Simulation summary

formula; symmetry; method; shear modulus of elasticity [GPa]; Young's modulus [GPa]
Nb3Al5O12; P63/m, No. 176; r2SCAN; 135; 331
W3Mg2O8; P63mc, No. 186; r²SCAN+U; 86; 224
CuDy2KO4; P-3m1, No. 164; r²SCAN+U; 41; 109
AuPd4La; F-43m, No. 216; r2SCAN; 42; 115
NiScAs; F-43m, No. 216; r2SCAN; 76; 189
ZrSc4C2N3; R-3m, No. 166; r2SCAN; 144; 348
BiNiO4; I41md; r²SCAN+U; 57; 152
CdHgTe2; I-42d, No. 122; r²SCAN+rVV10; 13; 37
TiZr2S3Cl3; Pmmn, No. 59; r²SCAN+rVV10; 27; 66
RbTi2V3O12; R-3c; r²SCAN+U; 42.3; 111
Ni3Cd2O8; C2/m, No. 12; r²SCAN+U+rVV10; 60; 161
RhRu2Ni4; I4/mmm, No. 139; r2SCAN; 116; 301
CuNiFeGd; R3m, No. 160; r2SCAN; 48; 126
FeAl2P3O12; P-1, No. 2; r²SCAN+U; 69; 176
Tl2BiInS4; R-3m; r2SCAN; 23; 59
VGaInO4; R3m, No. 160; r2SCAN; 57; 155